DFT results

formula, symmetry, case, method, remark, result
lithium tantalum niobium oxide (Li2TaNbO6), #5, +1.2% uniaxial strain parallel to [010], HSE06@PBE, -, calculated band gap 5.7 eV
niobium molybdenum selenide (NbMoSe4), #8, -1.5% uniaxial strain parallel to [100], r2SCAN+D3(BJ), -, electronic density of states near the Fermi level (within about 0.2 eV) 0.543 states/eV per atom; E(ε) − E(0) 0.958 meV atom⁻¹; σ_uniaxial (tensile > 0) -0.859 GPa
In2GaAlSb4, R3m, -, MACE-MPA-0 (machine-learned potential), -, elastic stiffness constant C44 17.50 GPa; VRH Poisson's ratio 0.300; empirically predicted hardness H_V 3.084 GPa; polycrystalline longitudinal sound velocity 3.736 km/s; polycrystalline transverse sound velocity 1.996 km/s; Debye temperature from elastic constants 207.1 K
AuCuI2, R3m, -, GGA-PBEsol, -, heat of formation -0.1 eV/atom
potassium lead tin bromide (K2PbSnBr6), #123, -, GGA-PBE, -, atomic volume 42 A^3/atom
tungsten rhenium sulfide (WReS4), #187, -, rSCAN, doubtful: it includes the strain energy of another functional's geometry, heat of formation -0.6 eV/atom
Ce-Zn compound CeZn5, #191, -, GGA-PBEsol, -, heat of formation -0.2 eV/atom
NbRu, P-6m2, -, LDA, -, electronic density of states near the Fermi level (within about 0.2 eV) 1.084 states/eV per atom; average Fermi velocity 4.304 10⁵ m/s
hcp Ir, P63/mmc, -3% biaxial strain in the (0001) plane, GFN1-xTB (tight binding), -, minimum optical phonon frequency ω_min at the Γ point (imaginary modes negative) 61.45 cm^-1
cobalt iron nitride (CoFeN2), #115, +2.4% isotropic strain within the (001) plane, GGA-PBEsol, without LO-TO splitting, highest optical phonon frequency at Γ 661 cm^-1
Pt-Co-Al compound PtCo2Al6, #71, in the PtCo2Si6 lattice, GGA-PBEsol, -, mean nearest-neighbour (NN) spacing 2.338 Å; mean first-shell distance ⟨R⟩ for the Al site 2.575 Å
yttrium scandium gallium nitride (Y2Sc5GaN8), #21, -, optB86b-vdW, -, directionally averaged hole effective mass (harmonic mean) 0.344 m0
FeSi-type RuSi, #198, -, SevenNet-0 (machine-learned potential), -, minimum optical phonon frequency ω_min at the Γ point (imaginary modes negative) 101.4 cm^-1
gold indium tin antimonide (Au2InSnSb2), #160, +1.5% uniaxial strain parallel to [0001], GGA-PBE, -, average transverse strain -0.699 %
barium titanium zirconium oxide (Ba2TiZrO6), #123, "under uniaxial strain of +2% in the [100] direction, other dimensions fixed", PBEsol+U, doubtful, directionally averaged hole effective mass (harmonic mean) 1.323 m0
molybdenum selenide (MoSe2), -, 2D slab, r²SCAN, -, VBM depth below vacuum 5.6 eV